DFT results

- Rb2CdGeO4 in #82, wavelength: 1064: at 1064 nm, r2SCAN carried to HSE06's gap by Miller's rule effective nonlinear coefficient d_eff at 1064 nm in the optimum phase-matching direction 1.97 pm/V, phase-matched second-harmonic figure of merit d_eff²/n³ at a fundamental wavelength of 1064 nm 0.76 pm²/V², d_powder(1064 nm) 1.78 pm/V, d_max at 1064 nm for E(2ω) ∥ E(ω) 2.44 pm/V
- gallium antimonate (GaSbO4) in #30, wavelength: 1064: at 1064 nm, r2SCAN carried to HSE06's gap by Miller's rule effective nonlinear coefficient d_eff at 1064 nm in the optimum phase-matching direction 0.00 pm/V, phase-matched second-harmonic figure of merit d_eff²/n³ at a fundamental wavelength of 1064 nm 0.00 pm²/V², d_powder(1064 nm) 0.97 pm/V, d_max at 1064 nm for E(2ω) ∥ E(ω) 2.07 pm/V
- PbMgF4 in #36, wavelength: 1064: at 1064 nm, r2SCAN carried to HSE06's gap by Miller's rule effective nonlinear coefficient d_eff at 1064 nm in the optimum phase-matching direction 0.31 pm/V, phase-matched second-harmonic figure of merit d_eff²/n³ at a fundamental wavelength of 1064 nm 0.02 pm²/V², d_powder(1064 nm) 0.27 pm/V, d_max at 1064 nm for E(2ω) ∥ E(ω) 0.35 pm/V